Simulation summary

r2SCAN+rVV10 gives Cmce LaOS(201) on P4/nmm SrHCl(001) an ideal work of separation (W_sep) of 0.53 J m-2, a minimum distance across the interface d_min of 2.60 Å and an interface dipole of -0.38 eV.

r2SCAN+rVV10 gives Fd-3m YRh2(111) on Fm-3m Mg2Si(111) (remark: this method failed a lab check: work of separation) an ideal work of separation (W_sep) of 2.69 J m-2.

r2SCAN meta-GGA gives Pt2Ga3 on gallium phosphide (110) an interfacial energy σ of 1.00 J m-2.

r2SCAN meta-GGA predicts that Mo3Ge on AlGaAs2(001) has an interfacial energy σ of 1.26 J m-2.